Calculations on MgPTe₃ [C2/m] with r2SCAN+rVV10 yield an average on-site IFC (Mg) of 59 N/m, an average on-site IFC (P) of 220 N/m and an average on-site IFC (Te) of 93 N/m.
With r2SCAN+rVV10, we obtain for SnP2S6 [R3] an average on-site IFC (Sn) of 161 N/m, an average on-site IFC (P) of 369 N/m and an average on-site IFC (S) of 154 N/m.
With DFT (r2SCAN), we obtain for Mg₃CdO₄ [Cmmm] an average on-site IFC (Mg) of 151 N/m, an average on-site IFC (Cd) of 205 N/m and an average on-site IFC (O) of 166 N/m.
With DFT (r2SCAN), we obtain for jadeite (NaAlSi₂O₆) [C2/c] an average on-site IFC (Na) of 70 N/m, an average on-site IFC (Al) of 293 N/m, an average on-site IFC (Si) of 760 N/m and an average on-site IFC (O) of 356 N/m.
With DFT (r2SCAN), we obtain for SrBiO₃ [P2₁/c] an average on-site IFC (Sr) of 102 N/m, an average on-site IFC (Bi) of 299 N/m and an average on-site IFC (O) of 114 N/m.
With r2SCAN+rVV10, we obtain for Sr₂ZnBiP [P2₁/m] an average on-site IFC (Sr) of 64 N/m, an average on-site IFC (Zn) of 95 N/m, an average on-site IFC (Bi) of 76 N/m and an average on-site IFC (P) of 122 N/m.
Calculations on KPO3NH3 [P21/c] with DFT (r2SCAN) yield an average on-site IFC (K) of 44 N/m, an average on-site IFC (P) of 1024 N/m, an average on-site IFC (O) of 337 N/m, an average on-site IFC (N) of 836 N/m and an average on-site IFC (H) of 234 N/m.
Calculations on CuGeSiP₃ [Cm] with DFT (r2SCAN) yield an average on-site IFC (Cu) of 118 N/m, an average on-site IFC (Ge) of 207 N/m, an average on-site IFC (Si) of 229 N/m and an average on-site IFC (P) of 206 N/m.
With DFT (r2SCAN), we obtain for RbSr(CO₃)F [P6̄m2] an average on-site IFC (Rb) of 38 N/m, an average on-site IFC (Sr) of 126 N/m, an average on-site IFC (C) of 894 N/m, an average on-site IFC (O) of 374 N/m and an average on-site IFC (F) of 56 N/m.
With r2SCAN+rVV10, we obtain for Ba4SnSb4 [P42/nmc] an average on-site IFC (Ba) of 50 N/m, an average on-site IFC (Sn) of 136 N/m and an average on-site IFC (Sb) of 66 N/m.
With DFT (r2SCAN), we obtain for ZnPdGaO₄ [C2/m] an average on-site IFC (Zn) of 145 N/m, an average on-site IFC (Pd) of 450 N/m, an average on-site IFC (Ga) of 246 N/m and an average on-site IFC (O) of 201 N/m.
With DFT (r2SCAN), we obtain for Ga₂Se₂S [Cc] an average on-site IFC (Ga) of 165 N/m, an average on-site IFC (Se) of 135 N/m and an average on-site IFC (S) of 145 N/m.
Calculations on K2Al2Sb2O7 [P-3m1] with DFT (r2SCAN) yield an average on-site IFC (K) of 34 N/m, an average on-site IFC (Al) of 461 N/m, an average on-site IFC (Sb) of 398 N/m and an average on-site IFC (O) of 254 N/m.
Calculations on Na₂CeS₃ [C2/m] with DFT (r2SCAN) yield an average on-site IFC (Na) of 31 N/m, an average on-site IFC (Ce) of 182 N/m and an average on-site IFC (S) of 83 N/m.
Calculations on BaPtGe3 [I4mm] with DFT (r2SCAN) yield an average on-site IFC (Ba) of 89 N/m, an average on-site IFC (Pt) of 135 N/m and an average on-site IFC (Ge) of 98 N/m.
With DFT (r2SCAN), we obtain for D023-ZrGa₃ an average on-site IFC (Zr) of 188 N/m and an average on-site IFC (Ga) of 95 N/m.
With DFT (r2SCAN), we obtain for marcasite-type OsP₂ [Pnnm] an average on-site IFC (Os) of 375 N/m and an average on-site IFC (P) of 266 N/m.
With r2SCAN+rVV10, we obtain for Ba₃Sb₂P [P6̄2m] an average on-site IFC (Ba) of 63 N/m, an average on-site IFC (Sb) of 75 N/m and an average on-site IFC (P) of 83 N/m.
With r2SCAN+rVV10, we obtain for RbAgSe4 [P212121] an average on-site IFC (Rb) of 27 N/m, an average on-site IFC (Ag) of 57 N/m and an average on-site IFC (Se) of 105 N/m.
Calculations on KIn₃Cr₂O₈(OH)₆ [R3̄m] with DFT (r2SCAN) yield an average on-site IFC (K) of 33 N/m, an average on-site IFC (In) of 285 N/m, an average on-site IFC (Cr) of 1000 N/m, an average on-site IFC (O) of 319 N/m and an average on-site IFC (H) of 268 N/m.
With r2SCAN+rVV10, we obtain for stibioclaudetite (SbAsO₃) an average on-site IFC (Sb) of 296 N/m, an average on-site IFC (As) of 399 N/m and an average on-site IFC (O) of 217 N/m.
Calculations on Ba₂MnAs₂ [Ibam] with r2SCAN+rVV10 yield an average on-site IFC (Ba) of 60 N/m, an average on-site IFC (Mn) of 98 N/m and an average on-site IFC (As) of 83 N/m.
Calculations on Rb₂SnSbH [P2₁/m] with r2SCAN+rVV10 yield an average on-site IFC (Rb) of 26 N/m, an average on-site IFC (Sn) of 118 N/m, an average on-site IFC (Sb) of 77 N/m and an average on-site IFC (H) of 53 N/m.
Calculations on HfZrN₂ [P6₃/mmc] with DFT (r2SCAN) yield an average on-site IFC (Hf) of 267 N/m, an average on-site IFC (Zr) of 295 N/m and an average on-site IFC (N) of 224 N/m.
With DFT (r2SCAN), we obtain for B2 ScRu [Pm3̄m] an average on-site IFC (Sc) of 126 N/m and an average on-site IFC (Ru) of 121 N/m.